Simulation summary

When Ni2Cu intermetallic (No. 10) is calculated with r²SCAN, the mean density of states in a window of roughly ±0.2 eV centred on EF is 0.898 states/eV per atom, the DOS spin polarization near EF is -63.52 % and the maximum spin magnetic moment on a single atom is 0.677 μ_B.